Crystal & Symmetry & Case & Functional & Result \\
\hline
Sr11Ir4O24 & No. 88 & temp. 300 K & r²SCAN & lattice thermal conductivity 1.1 W/(m K); isotopically pure lattice thermal conductivity 1.1 W/(m K); lattice thermal conductivity in 100 nm grains 0.91 W/(m K); lattice thermal diffusivity 0.44 mm²/s; isochoric heat capacity 2.41 MJ/(m³ K); heat capacity weighted anharmonic linewidth percent of frequency 4.8 \\
Sr5Te4Se & I4/mmm & electrons & r²SCAN+SOC & Seebeck coefficient at 300 K (doping 1e+18 per cm³) -481 μV/K; Seebeck coefficient at 300 K (doping 1e+19 per cm³) -286 μV/K; Seebeck coefficient at 300 K (doping 1e+20 per cm³) -113 μV/K; Seebeck coefficient at 300 K (doping 1e+21 per cm³) -29 μV/K \\
Cs2HgF4 & No. 139 & - & r²SCAN & electron Frohlich coupling 5.31; electron polaron binding 156 meV; electron polaron mass 2.9 m_e; hole Frohlich coupling 7.10; mean longitudinal polar phonon 27 meV \\
PbV2O6 & No. 12 & positive charge carriers (holes) & HSE06+SOC & Seebeck coefficient at 600 K (doping 1e+18 per cm³) 769 μV/K; Seebeck coefficient at 600 K (doping 1e+19 per cm³) 571 μV/K; Seebeck coefficient at 600 K (doping 1e+20 per cm³) 373 μV/K; Seebeck coefficient at 600 K (doping 1e+21 per cm³) 176 μV/K \\